WS3 [P4/ncc] | PET-MAD-S 1.6 (machine-learned potential) (remark: doubtful: it includes the strain energy of another functional's geometry) | E − E(P4/nmm) -149.2 meV atom⁻¹